Computed values

According to DFT-HSE06, Li4GaRh3O8 in R-3m has a calculated band gap including spin-orbit coupling of 3.37 eV.

According to DFT-r2SCAN, Y3IrPtAl2Sn2 in Amm2 has a calculated band gap including spin-orbit coupling of 0.00 eV.

According to DFT-r2SCAN, La2AuZn4Si3 in P-4m2 has a calculated band gap including spin-orbit coupling of 0.00 eV.

At the DFT-r2SCAN level, ZrRhPdAu in Pmmm shows a calculated band gap including spin-orbit coupling of 0.00 eV.